With r2SCAN+U, we obtain for Zn₃CoO₄ (Pmn2₁, #31) a ρ_calc of 5.58 g cm⁻³ and a ΔE vs. competing phases of 5 meV per atom.

With r2SCAN+rVV10, we obtain for the (11-20) surface of PbGeTeO6 (P312) an IE (semilocal DFT) of 6.96 eV and a semilocal EA of 4.30 eV.